Simulation summary

[r2SCAN] ordered Zr0.25Hf0.75O2 (#21): calculated smallest direct gap = 4.908 eV